Computed values

formula & space group & functional & ΔE(VB1–VB2) [eV] \\
\hline
RbGaSbH & P3m1, No. 156 & r²SCAN+rVV10 & 0.00 \\
La₃YTi₄O₁₄ & R3̄m, No. 166 & r2SCAN & 0.00 \\
BaSb₂Xe₅F₂₂ & Fmmm, No. 69 & r2SCAN & 0.11 \\
Ca₂CeH₈ & Immm, No. 71 & r2SCAN & 0.12 \\
SrPdP6 & C2/m & r2SCAN & 0.66 \\
CsAgThSe₃ & Cmcm, No. 63 & r²SCAN+rVV10 & 0.01 \\
K₂TlRhCl₆ & R3̄, No. 148 & r²SCAN+rVV10 & 0.10 \\
Ca₂YAgSe₄ & P2/m, No. 10 & r²SCAN+rVV10 & 0.25 \\
Cs2LiYBr6 & R-3m & r²SCAN+rVV10 & 0.01 \\
Tl₃La₂NdTe₆ & C2/m, No. 12 & r²SCAN+rVV10 & 0.85 \\
TlYGeBr₆ & P312, No. 149 & r²SCAN+rVV10 & 1.01 \\
W₂MoSe₄S₂ & P3m1, No. 156 & r²SCAN+rVV10 & 0.17 \\
Bi2SnO5 & Pnma & r2SCAN & 0.00 \\
dolomite-type SrSn(BO₃)₂ & - & r2SCAN & 0.08 \\
CsTe₄ & P2₁/c, No. 14 & r²SCAN+rVV10 & 0.44 \\
CsLuZnS₃ & Cmcm, No. 63 & r²SCAN+rVV10 & 0.03 \\
Ba₃Y₂O₆ & Pbam, No. 55 & r2SCAN & 0.00 \\
Rb₂BeTiSe₄ & Fddd, No. 70 & r²SCAN+rVV10 & 0.00 \\
CaZn₂N₂ & P3̄m1, No. 164 & r2SCAN & 0.00 \\
BiAsO₄ & Cmcm, No. 63 & r2SCAN & 0.00 \\
TiSn₄O₁₀ & P1̄, No. 2 & r2SCAN & 0.05 \\
Na2BaThF8 & C2 & r2SCAN & 0.00 \\
Sr3CdPdO6 & R-3c & r2SCAN & 0.13 \\
CsLi₂TaSe₄ & Ama2, No. 40 & r²SCAN+rVV10 & 0.40 \\
C14H8N4S2 & P21/c & r²SCAN+rVV10 & 0.00 \\
Lu₂ZnO₄ & Fd3̄m, No. 227 & r2SCAN & 0.00 \\
TlBH4 & F-43m & r2SCAN & 1.07 \\
C₁₀H₉ClO₂ & P1̄, No. 2 & r²SCAN+rVV10 & 0.15 \\
Rb3Y2(BO3)3 & Pna21 & r2SCAN & 0.00 \\
C₁₂H₁₂Cl₂N₂O₃ & P1̄, No. 2 & r²SCAN+rVV10 & 0.18 \\
Ag₅(PO₄)Se & P4/nmm, No. 129 & r2SCAN & 0.00 \\
Rb2K5O2Br3 & I4/mmm & r²SCAN+rVV10 & 0.00 \\